Q: What does HSE06 + Boltzmann transport with a constant relaxation time give for LuAuIn (space group P-62m) (structure optimized with r2SCAN) (remark: the same calculation in r2SCAN missed its lab check on Hall coefficients for a constant mean free path; so anisotropic that a polycrystal's value can lie far from the mean)?
A: The ordinary low-field Hall coefficient RH for B ∥ a at 295 K (negative for electrons) is 2.71 ×10⁻¹⁰ m³/C, the RH (ordinary, B → 0, B ∥ c, T = 295 K, negative if electron-like) is 78.7 ×10⁻¹⁰ m³/C and the ordinary Hall effect (OHE) coefficient averaged over orientations at 295 K (weak field, negative for electrons) is 28.1 ×10⁻¹⁰ m³/C.

Task: estimate the rev-vdW-DF2 result for the surface dissociation step Ti(NH3)Cl2* + * → Ti(NH2)Cl2* + H* on N/Ti-terminated TiN(100) (remark: this method missed its lab check).
Answer: intrinsic activation energy of the surface step, from the adsorbed reactant 0.67 eV